First-principles data

Task: estimate the LDA result for cubic BaSrSn in F-43m, no. 216 (remark: without LO-TO splitting).
Answer: highest zone-center phonon 102 cm-1

Task: estimate the r²SCAN result for 1T-SiTe2 in P-3m1 (remark: doubtful: two programs disagree under PBEsol).
Answer: resistivity times mean free path, ρλ (along c) 217.1 10⁻¹⁶ Ω m²

Q: What does r²SCAN give for rhombohedral CuAlTe₂ in R3m, no. 160 (+4.5% uniaxial strain parallel to [1-100]) (remark: without LO-TO splitting)?
A: The highest zone-center phonon is 362 cm-1.

Task: estimate the ωB97X result for magnesite (MgCO3) in R-3c (-4.5% uniaxial strain along [1-100]).
Answer: calculated smallest direct gap 12.98 eV